crystal; symmetry; method; θD from the mean sound velocity [K]
monoclinic Ca6SeS5; C2/m, monoclinic; DFT (r2SCAN); 442.5